Calculated properties

formula  case  theory  Si-H distance of the newly formed bond in the product [Å]
Si(100)(2×1)-H, one H atop each dimer atom  etch step (*Si)SiF3 + H2O(g) → *SiH + SiF3(OH)(g) (H2O breaking the last Si-Si back bond; once the site has reacted with 2 HF), 1.18 nm² supercell  r²SCAN+rVV10  1.48